First-principles data

DFT (r2SCAN) predicts that a neutral Se vacancy (site 2 of 2) in PbCd2Se3 (C2/c) (36-atom cell, from the pure elements) (remark: doubtful) has a formation energy E_f of 2.56 eV.
DFT (PBEsol) gives a neutral native Se interstitial (Se_i) in rhombohedral BaSrSe2O6 (R-3) (relative to the pure elements, supercell of 30 atoms) a formation energy E_f of 1.62 eV.
DFT (r2SCAN) predicts that a neutral F interstitial in YScO3 (R-3) (40-atom cell, from the pure elements) has a formation energy E_f of -0.94 eV.
hybrid DFT (HSE06) predicts that a neutral Sr-site vacancy (VSr) (site 2 of 2) in tetragonal Sr4CaTe5 (I4/mmm) (relative to the pure elements, supercell of 30 atoms) (remark: doubtful: it includes the strain energy of another functional's geometry) has a formation energy E_f of 6.44 eV.
OFR2 gives a neutral H interstitial in CeO (Fm-3m) (32-atom cell, Ce-rich) (remark: doubtful: it includes the strain energy of another functional's geometry) a formation energy E_f of 0.33 eV.
vdW-DF3-opt2 predicts that a neutral Te vacancy in WSeTe (Pmmn) (24-atom cell, from the pure elements) (remark: doubtful: it includes the strain energy of another functional's geometry) has a formation energy E_f of 2.71 eV.
PET-MAD-S 1.6 (machine-learned potential) gives a neutral interstitial N atom (N_i) in tetragonal Ti3Mo2Al (P4/mmm) (relative to the pure elements, supercell of 24 atoms) a formation energy E_f of -1.78 eV.
AM05 predicts that a neutral H-site vacancy (VH) in tetragonal K3H2F (I4/mmm) (relative to the pure elements, supercell of 30 atoms) (remark: doubtful: it includes the strain energy of another functional's geometry) has a formation energy E_f of 1.32 eV.
rVV10 gives a neutral Sb-site vacancy (VSb) (site 2 of 3) in trigonal Sb3Te2S (P-3m1) (relative to the pure elements, supercell of 48 atoms) (remark: doubtful) a formation energy E_f of 1.53 eV.
PET-OMat-S (machine-learned potential) predicts that a neutral Rh-site vacancy (VRh) (site 3 of 3) in tetragonal Rh5Pt2 (I4/mmm) (35-atom supercell, Rh-rich conditions) has a formation energy E_f of 1.83 eV.
DFT (PBEsol) predicts that a neutral Nb vacancy in Ti2NbB4 (Immm) (35-atom cell, from the pure elements) has a formation energy E_f of 5.62 eV.
rMS-RPBEl predicts that a neutral In-site vacancy (VIn) in trigonal Sr2AuIn6 (P-3) (relative to the pure elements, supercell of 27 atoms) (remark: doubtful: it includes the strain energy of another functional's geometry) has a formation energy E_f of 0.78 eV.
PBEsol+D3(BJ) gives a neutral O-site vacancy (VO) (site 3 of 4) in monoclinic O2I (P21/c) (24-atom supercell, O-rich conditions) (remark: doubtful: it includes the strain energy of another functional's geometry) a formation energy E_f of 1.02 eV.
r2SCAN+rVV10 predicts that a neutral B-site vacancy (VB) in cubic TaRu3B (Pm-3m) (relative to the pure elements, supercell of 35 atoms) has a formation energy E_f of -0.13 eV.
hybrid DFT (HSE06) predicts that a neutral Si-site vacancy (VSi) (5-fold site) in orthorhombic Ca2ScPt4Si3 (C222) (relative to the pure elements, supercell of 30 atoms) (remark: doubtful: it includes the strain energy of another functional's geometry) has a formation energy E_f of 1.91 eV.
DFT (PBEsol) gives a neutral Pt-site vacancy (VPt) in orthorhombic Y2PtSi (Amm2) (relative to the pure elements, supercell of 24 atoms) a formation energy E_f of 2.72 eV.
DFT (PBEsol) predicts that a neutral Si vacancy in Ti2SiAs3 (P-4m2) (24-atom cell, from the pure elements) has a formation energy E_f of 0.12 eV.
DFT (r2SCAN) gives a neutral Yb-site vacancy (VYb) in C15b-type YbCu4In (relative to the pure elements, supercell of 24 atoms) (remark: doubtful) a formation energy E_f of 2.45 eV.
r2SCAN+SOC predicts that a neutral Zr-site vacancy (v_Zr) (site 3 of 4) in orthorhombic Zr4VC2N3 (Imm2) (relative to the pure elements, supercell of 30 atoms) (remark: doubtful: it includes the strain energy of another functional's geometry) has a formation energy E_f of 4.00 eV.
DFT (r2SCAN) predicts that a neutral Cu vacancy in Ba2CuAuO4 (P4/mmm) (32-atom cell, from the pure elements) (remark: doubtful) has a formation energy E_f of 2.73 eV.
MACE-MPA-0 (machine-learned potential) predicts that a neutral Nb vacancy (site 1 of 5) in Nb14VSn (P4/mmm) (32-atom cell, from the pure elements) has a formation energy E_f of 2.57 eV.
BEEF-vdW gives neutral Rh on the Au site (RhAu) (next to 2 Au and 6 Bi) in monoclinic RhAu2Bi4 (C2/m) (relative to the pure elements, supercell of 28 atoms) (remark: doubtful: it includes the strain energy of another functional's geometry) a formation energy E_f of -0.12 eV.
PET-OMat-S (machine-learned potential) gives a neutral Cl-site vacancy (VCl) in orthorhombic Li3ClI2 (Imm2) (relative to the pure elements, supercell of 30 atoms) a formation energy E_f of 4.57 eV.
DFT (r2SCAN) predicts that a neutral In-on-Sn antisite (next to 3 Cu) in AuCuIn2Sn4 (P3m1) (32-atom cell, from the pure elements) has a formation energy E_f of -0.19 eV.